Simulation summary

With HSE06 on r2SCAN geometries, we obtain for an O atom (bonded to 2 In, 1 Ga and 1 Zn; 3.21 Å from the defect) at an O vacancy holding one H (charge +1; as H on metal; the missing O was bonded to 2 Ga and 1 Zn; nearest metals Zn at 2.2 Å, Ga at 2.2 Å, Ga at 2.4 Å, Zn at 2.8 Å and Ga at 3.2 Å) in amorphous InGaZnO₄ (remark: such values missed their lab check; a learned potential made the glass) a C_Q(¹⁷O) of 2.30 MHz.